Calculated properties

hybrid DFT (HSE06) run on orthorhombic LaLuSe₃ (space group No. 63) finished: theoretical min. direct gap = 1.65 eV
DFT (r2SCAN) run on orthorhombic Ba(OH)₂·H₂O (space group No. 26) finished: net magnetic moment μ = 0.00 μ_B/atom
DFT (r2SCAN) run on tetragonal Pd₅InP (space group No. 123) finished: ρ_calc = 10.37 g/cm³, ΔE vs. competing phases = -65 meV atom⁻¹, cohesive energy of the solid = 4.36 eV per atom, density of states at the Fermi energy = 0.15 per eV per atom
r²SCAN+rVV10 run on monoclinic Li₈HgCd₃Cl₁₆ (space group No. 6) finished: ρ_calc = 3.38 g/cm³, cohesive energy of the solid = 3.11 eV per atom
RPBE run on (001) tetragonal TaPt₅Si surface (space group No. 129) finished: DFT-RPBE adsorption energy E_ads of H = -0.38 eV, adsorption energy of CO calculated with the RPBE functional = -0.62 eV, relative adsorption energy Ead(H) − Ead(CO) at the RPBE level = 0.24 eV
DFT (r2SCAN) run on orthorhombic Ba₂CuSi (space group No. 59) finished: V/N = 30.8 A^3/atom
r²SCAN+rVV10 run on arsenopyrite-type FeSbS finished: net magnetic moment μ = 0.00 μ_B/atom
r²SCAN+U run on rhombohedral MoPoO₆ (space group No. 148) finished: heat of formation = -1.16 eV per atom
DFT (r2SCAN) run on (112) tetragonal calcium magnesium silicide surface (space group No. 139) finished: surface energy γ = 0.72 J m⁻²
DFT (r2SCAN) run on monoclinic AcRuGa₂ (space group No. 11) finished: heat of formation = -0.54 eV per atom
r²SCAN+rVV10 run on trigonal CaBi₂O₆ (space group No. 162) finished: net magnetic moment μ = 0.00 μ_B/atom
r²SCAN+U, at the excited state's structure run on monoclinic NaBaScSi₂O₇ (space group No. 11) finished: Eu(II) 5d level depth ΔE below the host CB edge = 0.80 eV